Simulation summary

Au₄GaSnSb₂ [I4/mmm] by r2SCAN meta-GGA -> formation energy from the elements -0.1 eV per atom